Q: What does DFT (PBE) give for orthorhombic C1 N3 Nb2 Ti2 in Cmmm (under uniaxial strain of -2.25% in the [001] direction, other dimensions fixed)?
A: The density of states within about 0.2 eV of the Fermi energy is 0.395 states/eV per atom, the strain energy E_s is 8.759 meV/atom and the axial stress under uniaxial loading (tensile positive) is -12.30 GPa.

Task: estimate the DFT (r2SCAN) result for hexagonal Mo1 Re1 S2 Te2 in P-6m2 (at 6 GPa).
Answer: density of states within about 0.2 eV of the Fermi energy 0.429 states/eV per atom